{"compound": "ZnNa4Sb2", "space_group": "R-3m, no. 166", "method": "SOGGA", "atomic volume [Å^3/atom]": 31.4}
{"compound": "Zr4C2SO", "space_group": "R-3m, no. 166", "method": "PBEsol", "E_f [eV per atom]": -1.65}